Computed values

| formula | space group | case | functional | remark | result |
|---|---|---|---|---|---|
| FrZnAs | P-6m2, No. 187 | - | r²SCAN+SOC | doubtful: it includes the strain energy of another functional's geometry | formation energy per atom -0.52 eV/atom |
| Rh₂CoAl | P3m1, No. 156 | (11-20) surface plane, 8.0 Å thick film | PBEsol+DMFT | - | largest lasting magnetic moment of any d shell in the paramagnetic regime 1.234 Bohr magnetons; largest instantaneous d-shell magnetic moment 1.730 Bohr magnetons; quasiparticle mass enhancement 2.150 |
| LaY₅As₆ | C2/m, No. 12 | - | BEEF-vdW | - | density of states within about 0.4 eV of the Fermi energy 0.120 states/eV per atom |
| ordered GeS₀.₅Te₀.₅ | P2₁/m, No. 11 | (100) surface plane, 11.5 Å thick film | PBEsol | - | E_vac − E_CBM 3.65 eV |
| GaAlPSb | Cm, No. 8 | - | r²SCAN | - | directional harmonic mean hole mass ⟨1/m_h*⟩⁻¹ 0.256 m0 |
| TiNb₅Ge₂ | Amm2, No. 38 | - | HSE12s | - | density of states within about 0.4 eV of the Fermi energy 0.552 states/eV per atom; energy relative to the composition-weighted average of Ti₃Ge and Nb₃Ge in their Cmcm forms 32.91 meV atom⁻¹ |
| Ba₂IrGaN | P4/mmm, No. 123 | Sr(Ba) center, 1 out of 12 | LDA | doubtful: it includes the strain energy of another functional's geometry | energy of substitution -0.06 eV |
| Sn₂AsTe | P-3m1, No. 164 | Va(Sn)⁰ center (next to 6 Te), 36-atom simulation cell | HSE12 | - | density of states within about 0.4 eV of the Fermi energy 0.370 states/eV per atom |
| Sc₄PdGa₃ | Pmm2, No. 25 | Va(Sc)⁰ center (next to 3 Ga and 4 Pd), 32-atom supercell, elemental reference states | LDA | doubtful: it includes the strain energy of another functional's geometry | formation energy 3.49 eV |
| Hf2SnS4Se2 | P3m1 | As substituting for S (site 4 of 4), 1 in 16 | rVV10 | doubtful: the moment doesn't fit the electron count, so bands are partly filled on this k-mesh | net spin magnetization integrated over the cell 0.750 Bohr magnetons; largest single-site spin moment (m_max) 0.179 Bohr magnetons |
| PtNi₂Ge₄ | R-3m, No. 166 | (0001) surface plane, 16.9 Å thick film | r²SCAN | - | WF 4.22 eV |
| hexagonal GaP | - | Zn(Ga) center, 1 out of 18 | PBEsol | - | energy of substitution 0.89 eV |
| GaSH | P1, No. 1 | As(S) center (site 1 of 2), 1 out of 8 | BEEF-vdW | doubtful: it includes the strain energy of another functional's geometry | energy of substitution 2.10 eV |
| TiSiNbGe₃ | C2, No. 5 | (100) surface plane, 8.6 Å thick film | rev-vdW-DF2 | doubtful: it includes the strain energy of another functional's geometry | surface energy σ 1.61 J m⁻² |
| AuCu3-type UPb₃ | - | - | PBEsol | not the ground state | total magnetic moment per atom 0.64 μB/atom |
| NiCu₂Si | I-4m2, No. 119 | (100) surface plane, 5.4 Å thick film | r²SCAN+rVV10 | - | surface energy σ 2.09 J m⁻² |
| InAlS₃ | C2/m, No. 12 | Alᵢ⁰ center, 30-atom supercell, elemental reference states | mBEEF | doubtful: it includes the strain energy of another functional's geometry | formation energy -0.97 eV |
| Mg₃La₃Pd₂In | P-62m, No. 189 | - | SevenNet-l3i5 (machine-learned potential) | without LO-TO splitting | maximum zone-center phonon frequency (no LO-TO splitting) 216 1/cm |
| anatase (TiO₂) | - | Gd(Ti) center, 1 out of 10 | PBEsol | - | lattice constant a 3.812 angstrom; unit-cell parameter c 9.809 angstrom; doped-site bond distance d_avg, averaged over the 6 nearest neighbours 2.197 angstrom; change in average atomic volume 4.983 % |
| ZrNi₂In₅ | I4/mmm, No. 139 | - | r²SCAN | - | mean atomic volume 18.7 A^3/atom |
| Sr₃Cu₂O₅ | Immm, No. 71 | (010) surface plane, 7.8 Å thick film | GAM | doubtful: it includes the strain energy of another functional's geometry | surface energy σ 0.79 J m⁻² |
| Y₃TiO₆ | R3, No. 146 | - | HSE06 | - | mean atomic volume 13.3 A^3/atom |
| HfGeN₂O | Cc, No. 9 | (010) surface plane, 9.3 Å thick film | HSE03 | doubtful: the cells may differ in a second way, such as a distortion that only some of them made, so their differences needn't come from the stated change | E_vac − E_CBM 2.54 eV |
| ordered GaP₀.₂₅As₀.₇₅ | Pm, No. 6 | Te(As) center (site 5 of 6), 1 out of 12 | r²SCAN | doubtful | energy of substitution 1.40 eV |